Computed values

Crystal  Symmetry  System  Functional  Energy above the competing phase assemblage with the Perdew-Burke-Ernzerhof functional [meV atom⁻¹]
Ga2Ta2Ti3C4  R-3m  compare: mixture  PBE against the same mixture  20